Calculated properties

We ran r²SCAN+rVV10 on a surface O atom (bonded to Si, and to Hf of the adsorbate; 0.1 Å above the adsorbate-free surface's top heavy atom) beside the adsorbed product of the step O-Hf(MeCp)2(OMe)* + NH3 → O-Hf(MeCp)2(NH2)* + MeOH (earlier: Hf(MeCp)2Me(OMe) binds at O-H and loses Me as CH4) on hydroxylated α-cristobalite SiO₂(101) (single silanols, 4.9 OH/nm²) (coverage 0.61 per nm²) (remark: the product may have lower forms) and found that its length of the O–Si bond is 1.59 Å and its O(surface)-Hf(adsorbate) bond distance is 2.00 Å.